First-principles data

Compound & Symmetry & Case & Functional & Remark & Result \\
\hline
K2RhF6 & - & (10-10) film, about 10 Å thick & HSE & - & net magnetic moment μ 0.11 μB per atom \\
Al2 S1 Se1 & - & 2D slab & HSE & doubtful & conduction band minimum below the vacuum level 3.72 eV \\
Cs2SnF6 & P-3m1 & - & PBE+SOC & doubtful: it includes the strain energy of another functional's geometry & E_f -2.85 eV/atom \\
ThCr2Si2-type BaRh2As2 & I4/mmm & - & r²SCAN & - & atomic volume 21.4 Å³ per atom \\
HfSeTe & - & sheet & GGA-PBEsol & - & unit-cell edge length a 3.790 Å; out-of-plane distance between the outermost atoms 3.351 Å \\
Li3TlTe3 & Pm-3m & Sn substituting for Tl, 1 in 4 & r²SCAN & doubtful & energy of substitution -0.92 eV \\
Fe1 Pd1 (10-10) surface & R-3m & 4.7 Å thin film & MEAM (force field) & - & surface energy γ 1.95 J m⁻² \\
Mo1 N2 W1 & P6_3/mmc & biaxially strained by +0.75% in the ordered crystal's own (0001) plane & GGA-PBEsol & - & DOS near E_F (about ±0.4 eV) 0.424 states/eV per atom \\